First-principles data

Calculations on NbF<sub>5</sub> + CH<sub>3</sub>OH → Nb(CH<sub>3</sub>O)F<sub>4</sub> + HF (gas-phase protonolysis) with PW6B95-D3(BJ)//ωB97X-D3(BJ) (remark: the same calculation in ωB97M-V missed its lab check on transition metals' reaction enthalpies) yield an enthalpy of reaction at 298 K of 0.3 kJ/mol.

Calculations on an In atom (bonded to 6 O; 3.65 Å from the defect) at an O vacancy (charge 0; the missing O was bonded to 2 In and 1 Ga; nearest metals Ga at 1.7 Å, In at 1.9 Å, In at 2.7 Å, In at 3.5 Å and In at 3.6 Å) in amorphous form of InGaZnO<sub>4</sub> with HSE06 on r2SCAN geometries (remark: such values missed their lab check, which had only other elements; a learned potential made the glass) yield a C_Q (e²qQ/h) of ¹¹⁵In of 146 MHz.

With harmonic transition-state theory on r2SCAN+rVV10//rev-vdW-DF2, we obtain for cyclo[CH(O)CHCHCHCHCH]* → cyclo[CCHCH(O)CHCHCH]* + H* on Ru(10-15) (remark: the same calculation in rev-vdW-DF2 missed its lab check on barriers) a base-10 logarithm of the forward reaction rate constant in s⁻¹ at 200 °C of 8.2, a base-10 logarithm of the forward reaction rate constant in s⁻¹ at 300 °C of 9.1, a base-10 logarithm of the forward reaction rate constant in s⁻¹ at 400 °C of 9.7 and a log10 of the reverse rate constant in s⁻¹ at 300 °C, per site at unit coverages of 7.2.

Calculations on a Ga atom (bonded to 4 O; to 5 O without the defect; 2.87 Å from the defect) at an O vacancy holding one H (charge +1; as H on metal; the missing O was bonded to 2 In and 1 Ga; nearest metals In at 2.0 Å, In at 2.2 Å, Ga at 2.9 Å, In at 3.3 Å and In at 3.9 Å) in amorphous In-Ga-Zn oxide (In:Ga:Zn = 4:1:1) with r2SCAN (remark: such values missed their lab check; a learned potential made the glass; includes a lasting rearrangement of the glass) yield a ⁷¹Ga quadrupolar coupling constant C_Q of -25.0 MHz and a quadrupolar asymmetry parameter η<sub>Q</sub> of 0.86.

Calculations on atomic Ti adsorbed on Al-terminated γ-TiAl(110) with rev-vdW-DF2 yield a net atoms-in-molecules (AIM) charge of the adsorbate of 0.50 e, a work-function difference between the surface with and without the adsorbate, one adsorbate per 1.37 nm² of -0.28 eV and a highest harmonic vibrational frequency of the adsorbate of 193 cm-1.

With r2SCAN+rVV10, we obtain for an O atom (bonded to O and Si of the surface) of adsorbed atomic O on silanol-terminated α-quartz SiO<sub>2</sub>(0001) slab (geminal SiOH: 9.7 nm⁻²) (surface coverage 0.70 nm⁻²) (remark: at best metastable, as a reacted form is lower; a bond of the surface opens) an O–O_surf bond length of 1.49 Å, a distance from adsorbate O to the bonded surface Si atom of 1.67 Å and a z coordinate relative to the highest non-hydrogen atom of the slab without adsorbate of -0.8 Å.

Calculations on ZnCl<sub>2</sub> adsorbed on Rh(111) already carrying 11.9 Zn adatoms per square nanometre (A = 1.01 nm²) with rev-vdW-DF2 (remark: the surface itself rearranges; an adsorbed state may be short-lived) yield a net atoms-in-molecules (AIM) charge of the adsorbate of -0.51 e, a ΔΦ (after minus before adsorption) of 0.44 eV and a highest harmonic vibrational frequency of the adsorbate of 260 cm-1.

With r2SCAN+rVV10, we obtain for the reaction N-H* + SiMe3(NC4H8) → N-SiMe3* + pyrrolidine (first ligand exchange) on β-Si<sub>3</sub>N<sub>4</sub>(0001) bearing 6.0 NH<sub>2</sub> groups and 6.0 NH groups per nm² (surface supercell of 1.50 nm²) (remark: not checked against measurements) a pre-reaction adsorption energy, negative when bound of -0.65 eV, an energy of reaction between isolated reactants and isolated products of -0.30 eV, a reaction energy from separated reactants to adsorbed products, before desorption of -0.71 eV and a desorption energy of the gaseous product of 0.41 eV.

With TASK on r2SCAN geometries, we obtain for Si<sub>3</sub>Ge in the P-4m2 structure with 4.17% B occupancy of the Si sublattice (1.5×10²¹ cm⁻³) (ordered alloy, periodic array of neutral dopants, site beside 4 Si, at the undoped r2SCAN lattice, site symmetry -42m, no spin-orbit coupling) (remark: not checked against measurements; another form is close in energy, and other methods may prefer it) a free holes per dopant of 1.

With HSE06, we obtain for C on Si's site next to a vacancy of Si in 4H-SiC (space group P63mc) (4H polytype, charge -2, spin 1, on the hexagonal site of Si and the quasi-cubic site of Si, about C1 symmetry, nucleus: Si with 4 C at 1.87 to 1.91 Å, 1.89 Å from the atom with the most spin, mean of 2 alike) (remark: the isotropic part lacks core polarization) an isotropic hyperfine interaction with the ²⁹Si nucleus of 18.4 MHz and a b(²⁹Si) (A∥ = a + 2b) of 0.50 MHz.

With HSE06, we obtain for S-site H in free-standing 1T-HfS<sub>2</sub> single layer a stable charge state at midgap Fermi level of 1 e, a most positive stable charge state of 1 e and a minimum stable defect charge q<sub>min</sub> of 0.00 e.

Calculations on the gas-phase dissociation SiH2Et2⁺ → SiH2Et⁺ + C2H5 with ωB97M-V//ωB97X-D3(BJ) (remark: not checked against measurements) yield a ΔE<sub>diss</sub>(0 K) of 1.34 eV.

Calculations on the gas-phase dissociative electron attachment e⁻ + NiH(acac) → Ni(acac)⁻ + H (acac: acetylacetonato) with B2GP-PLYP-D3(BJ)//ωB97X-D3(BJ) (remark: not checked against measurements) yield a 0 K thermochemical threshold energy of 1.53 eV.

With PBEsol, we obtain for P42/nmc-phase ZrO<sub>2</sub> (tetragonal) (fully relaxed cell) (remark: not checked against measurements) an average high-frequency dielectric constant ε<sub>∞</sub> of 5.59.

With scalar-relativistic r2SCAN, we obtain for the potassium–iron neutral-atom pair in isolation (interaction energy as a fraction of the bare internuclear repulsion, lowest state identified) (remark: not checked against measurements) a screening function Φ(R = 0.5 Å) of 0.0668, a screening function Φ(R = 0.6 Å) of 0.0446, a screening function Φ(R = 0.7 Å) of 0.0283, a screening function Φ(R = 0.8 Å) of 0.0187, a screening function Φ(R = 0.9 Å) of 0.0130 and a screening function Φ(R = 1 Å) of 0.00927.

With HSE06, we obtain for LuRh (space group Pm-3m) (r2SCAN structure) a ⟨v<sub>F</sub>⟩ of 9.38 ×10⁵ m/s.